First-principles data

| crystal | system | theory | remark | result |
|---|---|---|---|---|
| amorphous indium-zinc oxide (1:1 In:Zn) | O atom (bonded to 3 In and 1 Zn at 2.09 to 2.22 Å), defect-free, melt-quenched sample 6 | LAK on r2SCAN geometries | such values missed their lab check; a learned potential made the glass | quadrupole coupling C_Q of ¹⁷O -2.90 MHz |
| amorphous In-Ga-Zn-O (In:Ga:Zn = 3:2:1) | O atom (bonded to 1 In and 3 Zn; 2.93 Å from the defect) at an O vacancy (charge 0; the missing O was bonded to 1 In, 1 Ga and 1 Zn; nearest metals Zn at 2.1 Å, In at 2.3 Å, Ga at 2.5 Å, Ga at 2.6 Å and Zn at 3.2 Å) | LAK on r2SCAN geometries | such values missed their lab check; a learned potential made the glass | quadrupole coupling C_Q of ¹⁷O 2.60 MHz |
| amorphous indium-gallium oxide (1:2 In:Ga) | O atom (bonded to 3 In and 1 Ga; 2.64 Å from the defect) at an O vacancy holding one H (charge -1; as H on metal; the missing O was bonded to 1 In and 2 Ga; nearest metals Ga at 1.5 Å, In at 1.6 Å, Ga at 2.3 Å, Ga at 3.3 Å and In at 3.4 Å) | DFT (r2SCAN) | such values missed their lab check; a learned potential made the glass; metals trap two of the electrons, and in HSE06 such forms are almost never as stable as charge +1 | quadrupole coupling C_Q of ¹⁷O 2.88 MHz; field-gradient asymmetry η 0.89 |
| amorphous gallium-zinc oxide (2:1 Ga:Zn) | O atom (bonded to 2 Ga and 1 Zn at 1.84 to 1.93 Å), defect-free, melt-quenched sample 5 | r2SCAN with semicore states | such values missed their lab check; a learned potential made the glass | quadrupole coupling C_Q of ¹⁷O 4.39 MHz |
| amorphous indium-gallium oxide (2:1 In:Ga) | O atom (bonded to 2 In and 1 Ga; 3.11 Å from the defect) at an O vacancy holding one H (charge -1; as H on metal; the missing O was bonded to 1 In and 2 Ga; nearest metals Ga at 1.7 Å, Ga at 1.9 Å, In at 1.9 Å, In at 3.2 Å and In at 3.3 Å) | DFT (r2SCAN) | such values missed their lab check; a learned potential made the glass; it may ionize in a larger cell; metals trap two of the electrons, and in HSE06 such forms are almost never as stable as charge +1 | quadrupole coupling C_Q of ¹⁷O 4.67 MHz; field-gradient asymmetry η 0.65 |
| amorphous indium-zinc oxide (1:2 In:Zn) | O atom (bonded to 2 In and 2 Zn at 1.90 to 2.26 Å), defect-free, melt-quenched sample 4 | r2SCAN with semicore states | such values missed their lab check; a learned potential made the glass | quadrupole coupling C_Q of ¹⁷O 2.84 MHz |
| amorphous indium-zinc oxide (2:1 In:Zn) | O atom (bonded to 3 In and 1 Zn at 2.04 to 2.30 Å), defect-free, melt-quenched sample 4 | LAK on r2SCAN geometries | such values missed their lab check; a learned potential made the glass | quadrupole coupling C_Q of ¹⁷O 2.85 MHz |
| amorphous In-Ga-Zn-O (In:Ga:Zn = 2:3:1) | O atom (bonded to 1 In and 2 Ga at 1.81 to 2.20 Å), defect-free, melt-quenched sample 6 | r2SCAN with semicore states | such values missed their lab check; a learned potential made the glass | quadrupole coupling C_Q of ¹⁷O -3.66 MHz |
| amorphous In-Ga-Zn oxide (In:Ga:Zn = 1:4:1) | O atom (bonded to 1 In and 2 Ga; 2.69 Å from the defect) at an O vacancy holding one H (charge +1; as H on metal; the missing O was bonded to 3 Ga; nearest metals Ga at 1.8 Å, Ga at 2.0 Å, Ga at 2.5 Å, Ga at 3.4 Å and In at 3.6 Å) | LAK on r2SCAN geometries | such values missed their lab check; a learned potential made the glass | quadrupole coupling C_Q of ¹⁷O 4.65 MHz |
| amorphous In2O3 | O atom (bonded to 3 In; 3.11 Å from the defect) at an O vacancy with one H 2.8 Å away (charge -1; as H on metal; the missing O was bonded to 4 In; the metals nearest to the vacant site are In at 1.8 Å, In at 2.1 Å, In at 2.1 Å, In at 2.6 Å and In at 3.7 Å) | DFT (r2SCAN) | such values missed their lab check; a learned potential made the glass; it may ionize in a larger cell; metals trap two of the electrons, and in HSE06 such forms are almost never as stable as charge +1 | quadrupole coupling C_Q of ¹⁷O 5.94 MHz; field-gradient asymmetry η 0.16 |
| amorphous In-Ga-Zn oxide (In:Ga:Zn = 5:1:3) | O atom (bonded to 3 In; 3.43 Å from the defect) at an O vacancy holding two H (charge +2; as one H on metal and a hydroxyl; the missing O was bonded to 2 In, 1 Ga and 1 Zn; nearest metals In at 2.2 Å, Zn at 2.2 Å, In at 2.3 Å, Ga at 2.3 Å and In at 3.4 Å) | HSE06 on r2SCAN geometries | such values missed their lab check; a learned potential made the glass | quadrupole coupling C_Q of ¹⁷O 4.41 MHz |
| amorphous gallium-zinc oxide (1:2 Ga:Zn) | O atom (bonded to 1 Ga and 3 Zn; 2.89 Å from the defect) at interstitial H (charge +1; as a hydroxyl; nearest metals Ga at 2.5 Å, Zn at 2.6 Å, Zn at 2.7 Å, Ga at 2.8 Å and Zn at 3.0 Å) | LAK on r2SCAN geometries | such values missed their lab check; a learned potential made the glass; includes a lasting rearrangement of the glass | quadrupole coupling C_Q of ¹⁷O 1.26 MHz |
| amorphous gallium-zinc oxide (5:1 Ga:Zn) | O atom (neighbours Ga at 1.77 Å (which has 4 O), Ga at 1.79 Å (4 O); 2.09 Å from the defect) at an O vacancy (charge +2; the missing O was bonded to 3 Ga; nearest metals Ga at 1.6 Å, Ga at 2.2 Å, Ga at 2.6 Å, Ga at 3.3 Å and Ga at 3.4 Å) | LAK on r2SCAN geometries | such values missed their lab check; a learned potential made the glass; includes a lasting rearrangement of the glass | quadrupole coupling C_Q of ¹⁷O -4.83 MHz; field-gradient asymmetry η 0.75 |
| amorphous gallium-zinc oxide (1:1 Ga:Zn) | O atom (of a hydroxyl; neighbours Ga at 1.93 Å (which has 5 O), Zn at 1.98 Å (4 O), Zn at 2.31 Å (5 O); H at 0.972 Å; 0.97 Å from the defect) at interstitial H (charge -1; as a hydroxyl; nearest metals Zn at 2.4 Å, Ga at 2.4 Å, Zn at 2.4 Å, Zn at 2.6 Å and Ga at 3.2 Å) | DFT (r2SCAN) | such values missed their lab check; a learned potential made the glass; metals trap two of the electrons; includes a lasting rearrangement of the glass | quadrupole coupling C_Q of ¹⁷O -6.55 MHz; field-gradient asymmetry η 0.30 |
| amorphous Ga-Zn oxide (Ga:Zn = 1:5) | O atom (bonded to 2 Ga and 1 Zn; 3.30 Å from the defect) at interstitial H (charge +1; as a hydroxyl; nearest metals Zn at 2.4 Å, Ga at 2.5 Å, Zn at 2.6 Å, Ga at 2.6 Å and Zn at 2.8 Å) | LAK on r2SCAN geometries | such values missed their lab check; a learned potential made the glass | quadrupole coupling C_Q of ¹⁷O 5.22 MHz |
| amorphous In-Zn oxide (In:Zn = 1:5) | O atom (bonded to 4 Zn; 3.32 Å from the defect) at an O vacancy (charge 0; the missing O was bonded to 2 In and 2 Zn; nearest metals In at 1.7 Å, Zn at 1.9 Å, Zn at 2.1 Å, In at 2.9 Å and Zn at 3.2 Å) | LAK on r2SCAN geometries | such values missed their lab check; a learned potential made the glass; it may ionize in a larger cell | quadrupole coupling C_Q of ¹⁷O -1.41 MHz |
| amorphous indium-gallium oxide (3:1 In:Ga) | O atom (bonded to 4 In at 2.06 to 2.23 Å), defect-free, melt-quenched sample 8 | LAK on r2SCAN geometries | such values missed their lab check; a learned potential made the glass | quadrupole coupling C_Q of ¹⁷O 2.31 MHz |
| amorphous In-Ga-Zn-O (In:Ga:Zn = 1:2:1) | O atom (bonded to 2 In and 2 Ga at 1.88 to 2.59 Å), defect-free, melt-quenched sample 8 | LAK on r2SCAN geometries | such values missed their lab check; a learned potential made the glass; the sign means little, as η is near 1 | quadrupole coupling C_Q of ¹⁷O -3.14 MHz |
| amorphous In-Ga-Zn oxide (In:Ga:Zn = 1:3:2) | O atom (bonded to 1 In, 1 Ga and 1 Zn; 3.42 Å from the defect) at an O vacancy holding one H (charge -1; as H on metal; the missing O was bonded to 2 Ga and 1 Zn; nearest metals Ga at 1.5 Å, Ga at 1.7 Å, Zn at 2.3 Å, Ga at 3.2 Å and Ga at 3.3 Å) | HSE06 on r2SCAN geometries | such values missed their lab check; a learned potential made the glass; metals trap two of the electrons, and in HSE06 such forms are almost never as stable as charge +1; the sign means little, as η is near 1 | quadrupole coupling C_Q of ¹⁷O 5.03 MHz |
| amorphous In-Ga-Zn oxide (In:Ga:Zn = 3:1:1) | O atom (bonded to 2 In and 2 Zn; 3.13 Å from the defect) at an O vacancy (charge 0; the missing O was bonded to 3 In and 1 Zn; nearest metals In at 2.0 Å, In at 2.1 Å, Zn at 2.5 Å, In at 2.7 Å and Zn at 2.9 Å) | LAK on r2SCAN geometries | such values missed their lab check; a learned potential made the glass; it may ionize in a larger cell | quadrupole coupling C_Q of ¹⁷O -2.31 MHz |
| amorphous In-Ga-Zn-O (In:Ga:Zn = 10:1:1) | O atom (bonded to 4 In; 3.72 Å from the defect) at interstitial H (charge -1; as a hydroxyl; nearest metals In at 2.4 Å, In at 2.7 Å, In at 2.8 Å, Ga at 2.9 Å and In at 3.4 Å) | DFT (r2SCAN) | such values missed their lab check; a learned potential made the glass; the structure isn't a minimum in HSE06; it may ionize in a larger cell; metals trap two of the electrons, and in HSE06 such forms are almost never as stable as charge +1; includes a lasting rearrangement of the glass | quadrupole coupling C_Q of ¹⁷O -3.62 MHz; field-gradient asymmetry η 0.51 |
| amorphous In-Ga-Zn-O (In:Ga:Zn = 5:1:6) | O atom (bonded to 1 In and 3 Zn; 2.93 Å from the defect) at interstitial H (charge -1; as a hydroxyl; nearest metals Zn at 2.6 Å, In at 2.7 Å, Ga at 2.8 Å, In at 2.9 Å and In at 2.9 Å) | DFT (r2SCAN) | such values missed their lab check; a learned potential made the glass; it may ionize in a larger cell; metals trap two of the electrons, and in HSE06 such forms are almost never as stable as charge +1 | quadrupole coupling C_Q of ¹⁷O 1.33 MHz; field-gradient asymmetry η 0.87 |
| low-density amorphous structure of InGaZnO4 at 5.24 grams per cubic centimetre | O atom (bonded to 3 Ga; 3.45 Å from the defect) at an O vacancy holding one H (charge -1; as H on metal; the missing O was bonded to 2 In and 1 Zn; nearest metals In at 1.5 Å, In at 1.8 Å, Zn at 2.1 Å, Ga at 3.3 Å and Zn at 3.5 Å) | HSE06 on r2SCAN geometries | such values missed their lab check; a learned potential made the glass; it may ionize in a larger cell; metals trap two of the electrons, and in HSE06 such forms are almost never as stable as charge +1; the sign means little, as η is near 1 | quadrupole coupling C_Q of ¹⁷O 3.82 MHz |
| amorphous In-Ga-Zn oxide (In:Ga:Zn = 1:3:6) | O atom (bonded to 2 Ga and 2 Zn; 2.59 Å from the defect) at an O vacancy holding one H (charge -1; as H on metal; the missing O was bonded to 1 Ga and 3 Zn; nearest metals Zn at 1.7 Å, Ga at 1.8 Å, Zn at 2.1 Å, Zn at 2.1 Å and Ga at 3.4 Å) | HSE06 on r2SCAN geometries | such values missed their lab check; a learned potential made the glass; it may ionize in a larger cell; metals trap two of the electrons, and in HSE06 such forms are almost never as stable as charge +1 | quadrupole coupling C_Q of ¹⁷O -2.53 MHz |